Crystal & Space group & System & Theory & Result & experimental value \\
\hline
TiSnO4 & I41md & - & r2SCAN & wavenumber shift per unit pressure of the highest-lying mode 5.8 cm-1/GPa; mode Grüneisen parameter γ of the highest optical phonon 1.59; lowest mode Grüneisen parameter γ$_i$, excluding modes below 50 cm-1 -5.4; volumetric elastic modulus 215 GPa & - \\
tetragonal barium hydride iodide & P4/nmm & T = 300 K & r²SCAN+rVV10 & size of cubic forces relative to harmonic forces in per cent for classical thermal motion 20; four-phonon percentage of the total scattering rate of heat-carrying phonons 22; wave-like tunneling share of κ$_L$ in percent 4 & - \\
tetragonal samarium arsenate & I4$_1$/a & positive charge carriers (holes) & r²SCAN with spin–orbit coupling & Seebeck coefficient S at T = 600 K and doping concentration 1e+18 cm⁻³ 842 μV/K; Seebeck coefficient S at T = 600 K and doping concentration 1e+19 cm⁻³ 644 μV/K; Seebeck coefficient S at T = 600 K and doping concentration 1e+20 cm⁻³ 446 μV/K; Seebeck coefficient S at T = 600 K and doping concentration 1e+21 cm⁻³ 251 μV/K & - \\
rhombohedral magnesium sulfide & R3m & - & r2SCAN & static k value 6.3 & MgS (rock salt, Fm-3m): static permittivity 11 \\